Calculated properties

PET-OMat-S (machine-learned potential) run on V7Fe6 (R-3m) finished: mean atomic volume = 12.2 Å3/atom
OFR2 run on rutile VO2 (P42/mnm), Cd substituting for V, 1 in 8 (remark: doubtful: it includes the strain energy of another functional's geometry) finished: substitutional energy = 4.60 eV
HSE06+D3 run on silicon monotelluride (SiTe) (No. 36), 2D sheet, 3 layers finished: energy of cleavage = 0.22 J/m2
HSE run on LaO6SrTi2 (No. 121), neutral lanthanum-on-titanium antisite (La_Ti), 40-atom cell finished: DOS within ~0.4 eV of EF = 0.167 states/eV per atom
LDA run on NaInSe2 (R-3m), Pb substituting for In, 1 in 7 (remark: doubtful) finished: total spin magnetic moment of the cell = 0.005 Bohr magnetons, highest spin magnetic moment among all atomic sites = 0.001 Bohr magnetons
HSE run on yttrium disulfide (YS2) (No. 12), (010) slab, 8.5 Å film finished: theoretical energy gap = 2.84 eV
GGA-PBEsol run on MoNb3 (No. 225), neutral molybdenum vacancy defect (Vac_Mo), 32-atom cell, Mo-rich finished: formation enthalpy = 3.51 eV
HSE12 run on HgTlCl (P4/nmm), (100) surface, 4.4 Å film (remark: doubtful: it includes the strain energy of another functional's geometry) finished: specific surface energy = 0.10 J/m2
r²SCAN run on O5TaV (No. 129), titanium-on-vanadium substitution (Ti_V), 1 in 4 finished: a = 6.852 angstrom, length of lattice vector c = 3.983 angstrom, avg. dopant–NN distance (4 neighbors) = 1.806 angstrom, ΔV/V (per-atom volumes) = 1.105 %
vdW-DF run on (110) Fe3MnPdPt surface (No. 25), 6.4 Å film (remark: doubtful: it includes the strain energy of another functional's geometry) finished: specific surface energy = 1.73 J/m2
SCAN run on magnesium metagermanate ilmenite finished: formation energy per atom = -2.42 eV/atom; vs expt.: MgGeO3 (phase not stated): formation enthalpy -1208.3 kJ/mol, or -2.5046 eV/atom (298 K)
TASK run on (010) La2O6ScY surface (No. 14), 8.9 Å film finished: ionisation energy = 5.31 eV
rigid-ion Morse (force field) run on (110) ferroelectric orthorhombic zirconia surface, 7.3 Å film finished: specific surface energy = 2.47 J/m2; vs expt.: ZrO2 (amorphous): mean surface energy 0.7 J/m² (surface enthalpy, derived from experimental data)
r²SCAN run on Ga3Ge2O14Sr3Ta (No. 150), iron-on-germanium substitution (Fe_Ge), 1 in 4 finished: a = 8.442 angstrom, length of lattice vector c = 5.085 angstrom, avg. dopant–NN distance (4 neighbors) = 1.779 angstrom, ΔV/V (per-atom volumes) = 0.455 %
WC run on PdAu7Ag4 (P-1), neutral Pd-on-Ag antisite (next to 3 Ag, 8 Au and 1 Pd), 24-atom cell, from the pure elements (remark: doubtful: it includes the strain energy of another functional's geometry) finished: formation enthalpy = -0.02 eV
r²SCAN run on CrInS3, neutral indium vacancy defect (Vac_In) in a sheet, 20-atom cell (remark: doubtful) finished: E_vac − E_CBM = 6.42 eV
r2SCAN+rVV10 run on FeNb2O6 (C2/m), (010) surface, 5.6 Å film finished: specific surface energy = 1.18 J/m2
HSE run on InGeO3 (P-31m), Al substituting for Ge, 1 in 6 (remark: doubtful: it includes the strain energy of another functional's geometry) finished: substitutional energy = -1.16 eV
N12 run on AsGa6In2N7 (No. 156), neutral indium vacancy defect (Vac_In) (site 1 of 2), 48-atom cell (remark: doubtful: the moment doesn't fit the electron count, so bands are partly filled on this k-mesh) finished: theoretical energy separation between the highest filled and lowest empty states = 0.000 eV
BLYP run on (110) GeIrSr2 surface (No. 38), 9.5 Å film finished: work function = 2.68 eV
r²SCAN run on (110) Zn3Zr2 surface (No. 43), 7.7 Å film finished: specific surface energy = 1.80 J/m2
PBEsol+SOC run on Al5Cu2NiRu6 (No. 99), iron-on-ruthenium substitution (Fe_Ru) (site 3 of 6), 16.7% Fe finished: DOS within ~0.4 eV of EF = 0.965 states/eV per atom, total spin magnetic moment of the cell = 1.977 Bohr magnetons, highest spin magnetic moment among all atomic sites = 1.590 Bohr magnetons, largest absolute orbital contribution to an atom's magnetic moment = 0.059 Bohr magnetons
r²SCAN run on (10-10) Bi2CoIn6 surface (No. 189), 13.8 Å film finished: theoretical energy gap = 0.00 eV
LDA run on ordered Sr1.5Ca1.5Sn5 (No. 5) (remark: doubtful: it includes the strain energy of another functional's geometry) finished: formation energy per atom = -0.60 eV/atom